crystal  system  theory  remark  result
*CH2CH(CH2)NH → *CH2CH(CH2)N + *H on NiAl(100) (Al-terminated)  -  RPBE//rev-vdW-DF2  -  forward activation barrier from the adsorbed reactant 1.76 eV
the reaction Ru(acac)2(CO)2* → Ru(acac)(CO)2* + acac* on Al-terminated RuAl(100) precovered with 14.9 Al per nm²  1.61 nm² cell, acac: acetylacetonate  r2SCAN+rVV10//rev-vdW-DF2  the same calculation in rev-vdW-DF2 missed its lab check on clean surfaces' barriers; the program warned about an electronic state; an adsorbed state may be short-lived; the layer is metastable; DFT didn't follow the whole path  forward activation barrier from the adsorbed reactant 0.36 eV
CH3OH* → CH3O* + H* on EtCp-precovered Rh(211) (1.7 EtCp/nm²)  cell cross-section 1.78 nm^2  optB88-vdW//rev-vdW-DF2  the same calculation in rev-vdW-DF2 missed its lab check on clean surfaces' barriers  forward activation barrier from the adsorbed reactant 0.63 eV; reverse activation barrier from the separately adsorbed products 1.12 eV
CH3CH2CH2N(CH3)CH3* → CH3CHCH2N(CH3)CH3* + H* step on a θ-CuAl2(101) slab with mixed Al/Cu termination  -  RPBE//rev-vdW-DF2  -  forward activation barrier from the adsorbed reactant 1.81 eV; saddle-point energy with respect to the gaseous reactant 1.69 eV
formation of CH2* and O* from HCHO* on the Mo(110) slab with Cp preadsorbed at a surface density of 2.3 nm⁻²  cell cross-section 1.75 nm^2  r2SCAN+rVV10//rev-vdW-DF2  the same calculation in rev-vdW-DF2 missed its lab check on clean surfaces' barriers  forward activation barrier from the adsorbed reactant 0.54 eV; reverse activation barrier from the separately adsorbed products 2.28 eV
TaN(10-11) surface reaction Ta(CH3)3(NH3)Cl2* → Ta(CH3)3(NH2)Cl2* + H* (ε phase, N-terminated slab)  -  RPBE//rev-vdW-DF2  the barrier may be far too high, as the path may not begin at the reactant's lowest pose; only an estimate, as no saddle converged; further bonds break past the saddle  forward activation barrier from the adsorbed reactant 1.52 eV
reaction Ru(EtCp)2* → Ru(cyclo[C(CH2CH3)CCHCHCH])(EtCp)* + H* on Ru(10-15) precovered with 5.9 CO per nm²  cell cross-section 1.69 nm^2  RPBE//rev-vdW-DF2  an adsorbate's ring lies on the surface, and has nearly left its metal; the barrier may be too low, as DFT didn't follow the whole path; the reactant is unbound in this method, so this means little  forward activation barrier from the adsorbed reactant 0.19 eV
the reaction CH2OH* → CHOH* + H* on Ir(100)  -  r2SCAN+rVV10//rev-vdW-DF2  the same calculation in rev-vdW-DF2 missed its lab check; the saddle is mainly another motion than the bond's breaking  forward activation barrier from the adsorbed reactant 0.40 eV
ring-opening step cyclo[CCHCHCHCHCH]* -> CHCHCHCHCCH* on the Cu(111) surface  -  RPBE//rev-vdW-DF2  -  forward activation barrier from the adsorbed reactant 2.95 eV
reaction Cu(cod)* → Cu* + cod* on Al/Cu-terminated η2-CuAl(001) (axes b < c < a)  cod: 1,5-cyclooctadiene  rev-vdW-DF2  this method missed its lab check  forward activation barrier from the adsorbed reactant 0.94 eV
NO* → N* + O* step on the mixed Hf–N-terminated HfN(100) slab  -  RPBE//rev-vdW-DF2  the path may rise further; only an estimate, as no saddle converged  forward activation barrier from the adsorbed reactant 0.29 eV
*MoOI3 → *MoOI2 + *I on Mo5Si3(110) (Si-terminated)  -  optB88-vdW//rev-vdW-DF2  the same calculation in rev-vdW-DF2 missed its lab check; the barrier may be too low, as DFT didn't follow the whole path  forward activation barrier from the adsorbed reactant 0.24 eV
bond cleavage in SiH3CH3* giving SiH2CH3* + H* on Si-terminated C54-TiSi2(111) after preadsorption of 15.4 F atoms nm⁻²  cell cross-section 1.36 nm^2  RPBE//rev-vdW-DF2  the surface itself rearranges; the layer rearranges into a lower form than its reference; the layer has a lower arrangement that the search missed; counts from the reactant's rearranged layer; the top may be too high, as its layer is in a higher form than the reactant's; may include a further rebuilding of the surface; the reactant is unbound in this method, so this means little  forward activation barrier from the adsorbed reactant 2.95 eV
elementary step *CH3CH2CH2 → *CH3CHCH2 + *H on tetragonal-phase MoSi2(110) with mixed Mo/Si termination  -  optB88-vdW//rev-vdW-DF2  the same calculation in rev-vdW-DF2 missed its lab check  forward activation barrier from the adsorbed reactant 1.02 eV
Ni(CH2CHCH2)2* scission to Ni(CH2CHCH2)(CH2CHCH)* + H* over Ni-terminated δ-phase Ni2Si (100) (lattice axes b < a < c) carrying 2.9 preadsorbed N(CH3)2 per nm²  cell cross-section 1.05 nm^2  rev-vdW-DF2  this method missed its lab check on clean surfaces' barriers; the layer rearranges into a higher form than its reference, and a lower one may exist; an adsorbed state may be short-lived  forward activation barrier from the adsorbed reactant 0.77 eV
OH* → H* + O* on Si-terminated Mo3Si(110) with 17.7 O/nm² preadsorbed  cell cross-section 1.35 nm^2  r2SCAN+rVV10//rev-vdW-DF2  the same calculation in rev-vdW-DF2 missed its lab check on clean surfaces' barriers; the surface itself rearranges; the layer rearranges into a lower form than its reference; the layer has a lower arrangement that the search missed; the barrier may be too high, as the path starts above the reactants' lowest state; counts from the reactant's rearranged layer; the top may be too high, as its layer is in a higher form than the reactant's; may include a further rebuilding of the surface  forward activation barrier from the adsorbed reactant 2.90 eV